DFT results

Formula; System; Method; Remark; Result
Si; Ge_Si–S_Si pair, total spin moment of 1 μB in the +1 charge state and 0 μB in the 0 charge state; HISS; such values missed their lab check; "E(q = +1, R_eq of q = 0) − E(q = +1, R_eq of q = +1) 0.03 eV; dimensionless Huang–Rhys coupling constant S for the defect relaxing in charge state +1 from its charge 0 geometry 0.85; 1D effective phonon energy ħΩ, charge +1, +1/0 CCD 30 meV; E(q = 0, R_eq of q = +1) − E(q = 0, R_eq of q = 0) 0.02 eV; dimensionless Huang–Rhys coupling constant S for the defect relaxing in charge state 0 from its charge +1 geometry 0.79; 1D effective phonon energy ħΩ, charge 0, +1/0 CCD 29 meV"
4H-SiC; S_C–H_i pair, C_k site, net magnetic moment 0 μB when the charge is +3 and 1 μB when it is +2; r²SCAN; "a lower electronic state was found; it has rearranged away from the named sites; one charge is never the lowest (negative U); the pair isn't bound at some charges; such values missed their lab check"; E(q = +3, R_eq of q = +2) − E(q = +3, R_eq of q = +3) 2.19 eV
sapphire (Al2O3); point defect As_Al, spin-polarized, total moment 1 μB at charge state -3 and 0 μB at charge state -4, not the lowest-energy structure but a metastable one at charge state -3; HSE06; "one charge is never the lowest (negative U); an unsure charge correction; such values missed their lab check"; "E(q = -3, R_eq of q = -4) − E(q = -3, R_eq of q = -3) 1.61 eV; dimensionless Huang–Rhys coupling constant S for the defect relaxing in charge state -3 from its charge -4 geometry 53; 1D effective phonon energy ħΩ, charge -3, -3/-4 CCD 25 meV; E(q = -4, R_eq of q = -3) − E(q = -4, R_eq of q = -4) 1.87 eV; dimensionless Huang–Rhys coupling constant S for the defect relaxing in charge state -4 from its charge -3 geometry 46; 1D effective phonon energy ħΩ, charge -4, -3/-4 CCD 35 meV"